Simulation summary

Formula	Space group	System	Method	Remark	Result
Pb2SnSTe2	P3m1, No. 156	Br_{Te} center (next to 6 Pb), 1-in-8 replacement	hybrid DFT (HSE06)	doubtful: the cells may differ in a second way, such as a distortion that only some of them made, so their differences needn't come from the stated change	calculated largest Eg near the Fermi energy 0.629 eV; calculated HOMO-LUMO gap 0.000 eV
ScMnRh2	Fm-3m, No. 225	-	DFT (PBEsol)	-	bulk modulus 173 GPa
Mg3Y3Pt2Cu	P31m, No. 157	V_{Pt}× center, simulation box of 27 atoms	hybrid DFT (HSE06)	-	D(E) averaged from about 0.4 eV below to about 0.4 eV above EF 0.584 states/eV per atom
BaPdI4O12	P1	neutral O vacancy (site 4 of 12), 36-atom cell, from the pure elements	hybrid DFT (HSE06)	-	E_f 1.6 eV
BaScAgS2Se	Cmcm, No. 63	-	MACE-MPA-0 (machine-learned potential)	-	volume 24 Å³ per atom
Nb6RuPd	Pm-3, No. 200	-	DFT (PBEsol)	-	D(E) averaged from about 0.4 eV below to about 0.4 eV above EF 0.858 states/eV per atom
K2NaNbSe4	I-42m, No. 121	-	DFT (PBEsol)	-	volume 29 Å³ per atom
Ba2Zr6O13	C2/m, No. 12	V_{O}× center (site 1 of 7), simulation box of 42 atoms	DFT (PBEsol)	-	D(E) averaged from about 0.4 eV below to about 0.4 eV above EF 0.150 states/eV per atom
CaCu2GeS4 (100) surface	I-42m, No. 121	5.8 Å slab	hybrid DFT (HSE06)	-	average nearest-neighbour interatomic distance 2.302 Å; film thickness t from the outermost nuclear positions 5.400 Å; separation of the closest pair of atoms 2.212 Å
As3SeS2Cl3	R3	-	rVV10	-	volume 24 Å³ per atom
KAuCl2	P6_3/mmc, No. 194	-	DFT (PBEsol)	-	bulk modulus 11 GPa
In2Sb2Se3Te3	P1	-	r2SCAN+D3(BJ)	doubtful: it includes the strain energy of another functional's geometry	E_form -0.3 eV/atom